Simulation summary

## Mg2Cu (Fddd), (113) surface
r2SCAN meta-GGA results
γ_surf: 1.11 J/m²

## Mg₈Hg₃BeS₁₂ (P1), (-314) surface plane
r2SCAN meta-GGA results
γ_surf: 0.53 J/m²

## ReO2F3 (Cmce), (113) surface
r2SCAN+rVV10 results
remark: perhaps lowered by a distortion
γ_surf: 0.12 J/m²

## Li₄CdO₃ (R-3m), (10-14) surface plane
r2SCAN meta-GGA results
γ_surf: 0.67 J/m²

## ThFe₃Al₂ (P6/mmm), (10-12) surface plane
r2SCAN meta-GGA results
γ_surf: 1.77 J/m²

## o-Zr₃N₄, (302) surface plane
r2SCAN+D4 results
remark: may be polar
γ_surf: 2.02 J/m²

## B20 PtAl (P2₁3), (210) surface plane
r2SCAN meta-GGA results
γ_surf: 1.88 J/m²

## Hf₃GaN (Cmcm), (011) surface plane
r2SCAN meta-GGA results
γ_surf: 2.15 J/m²

## Al12Pb (I4/mmm), (211) surface
r2SCAN meta-GGA results
γ_surf: 0.82 J/m²

## trirutile-type MgTa₂O₆, (110) surface plane
r2SCAN+rVV10 results
γ_surf: 1.27 J/m²

## Ti3Cd (Pm-3m), (111) surface
r2SCAN+rVV10 results
γ_surf: 2.04 J/m²

## Rb₂PbO₃ (Cmc2₁), (111) surface plane
r2SCAN+rVV10 results
γ_surf: 0.62 J/m²

## Cs₁₆ClF₁₅ (Fm-3m), (110) surface plane
r2SCAN meta-GGA results
remark: perhaps lowered by a distortion
γ_surf: 0.22 J/m²

## ThCo₂Ni₃ (Cmmm), (010) surface plane
r2SCAN meta-GGA results
γ_surf: 1.94 J/m²

## Ni2N (P4/mmm), (210) surface, no spin
r2SCAN meta-GGA results
γ_surf: 1.36 J/m²

## La₂Sn₂O₇ (P2₁/c), (10-2) surface plane
r2SCAN meta-GGA results
γ_surf: 0.76 J/m²

## Ta3Nb2B6 (Cmmm), (101) surface
r2SCAN meta-GGA results
γ_surf: 3.08 J/m²

## Lu₂MgNi₉ (R3m), (11-26) surface plane
r2SCAN meta-GGA results
γ_surf: 2.04 J/m²

## VS₂Cl₂ (P-1), (100) surface plane
r2SCAN+D4 results
γ_surf: 0.20 J/m²

## Fe₄AlSi₃ (R3), (10-14) surface plane
r2SCAN meta-GGA results
γ_surf: 2.17 J/m²

## τ-Ti₃Co₂₀B₆, (111) surface plane
r2SCAN meta-GGA results
γ_surf: 2.63 J/m²

## ZrTaC (C2/m), (31-1) surface plane
r2SCAN meta-GGA results
γ_surf: 2.22 J/m²

## RbPrTe₄ (P4/nbm), (001) surface plane
r2SCAN meta-GGA results
γ_surf: 0.26 J/m²

## Sm₅Zn₄In (P4/mmm), (105) surface plane
r2SCAN meta-GGA results
γ_surf: 1.02 J/m²

## SmNi₂Sb₂ (P4/nmm), (100) surface plane, without spin polarization
r2SCAN meta-GGA results
γ_surf: 0.82 J/m²

## Ta₄W₅ (I4/mmm), (110) surface plane
r2SCAN meta-GGA results
γ_surf: 2.96 J/m²

## ScZrMnCo3 (R3m), (02-21) surface
r2SCAN meta-GGA results
γ_surf: 2.17 J/m²

## Cd₃V₂O₈ (P2₁), (100) surface plane
r2SCAN meta-GGA results
γ_surf: 0.76 J/m²

## La₃Si (P4₂/n), (001) surface plane
DFT (PBEsol) results
γ_surf: 0.92 J/m²

## FePd₆Au (Fm-3m), (331) surface plane
r2SCAN meta-GGA results
γ_surf: 1.63 J/m²

## Sr₃Cu₂Ga₃ (C2/m), (201) surface plane
r2SCAN meta-GGA results
γ_surf: 0.74 J/m²

## LuB₁₂ (Fm-3m), (100) surface plane
r2SCAN meta-GGA results
γ_surf: 2.71 J/m²